At the r²SCAN + SOC level, RhPt2Ag in R-3m shows a magneto-crystalline anisotropy energy density K_MCA of 6.12 MJ/m³, a MAE of 2.3 meV per magnetic atom, a μ₀H_K of 59 T, a hardness parameter κ of 10.69 and a theoretical (BH)_max of 13 kJ/m³.